{"formula": "hexagonal Rb3As(0001) surface", "case": "16.3 Å slab", "xc": "WC", "remark": "doubtful: so small a gap may close between the k-points", "calculated band gap [eV]": 0.03}
{"formula": "briartite (Cu2FeGeS4)", "case": "Sb substituting for Ge, 1 in every 4 substituted", "xc": "LDA", "remark": "not the ground state", "density of states within about 0.4 eV of the Fermi level [states/eV per atom]": 0.440, "spin polarisation near the Fermi level [%]": -41.22, "net spin moment of the cell [μB]": 15.19, "largest spin moment on one atom [μB]": 2.967}
{"formula": "ThSc3As4", "sg": "Pm-3m, #221", "case": "neutral Sc monovacancy, 32-atom host supercell", "xc": "r²SCAN", "density of states within about 0.4 eV of the Fermi level [states/eV per atom]": 0.174}
{"formula": "CdZnO2(010) surface", "sg": "Pmc21, #26", "case": "18.2 Å slab", "xc": "GGA-PBE", "electron affinity [eV]": 5.15}